Crystal & System & Method & Remark & Result \\
\hline
P_i in amorphous Cu50Zr50 & relaxed from the largest voids, mean over sites & DFT-r2SCAN & not checked against measurements; a learned potential made the glass; some hops end in hardly any well & dissolution energy at the saddle point of the lowest-barrier hop, relative to bulk P -1.44 eV \\
Ga_i in amorphous Ni50Ta50 & relaxed from the largest voids, mean over sites & DFT-r2SCAN & not checked against measurements; a learned potential made the glass; some hops end in hardly any well & dissolution energy at the saddle point of the lowest-barrier hop, relative to bulk Ga 1.35 eV \\
Ga_i in amorphous TiN & relaxed from the largest voids, mean over sites & PBEsol on r2SCAN geometries & the same calculation in r2SCAN missed its lab check; a learned potential made the glass; a lower path may be missing; other atoms move most in some hops; an estimate, as the glass settled further at some sites; the glass settled further at some sites; single hops understate the barrier to diffusion & dissolution energy at the saddle point of the lowest-barrier hop, relative to bulk Ga 2.83 eV \\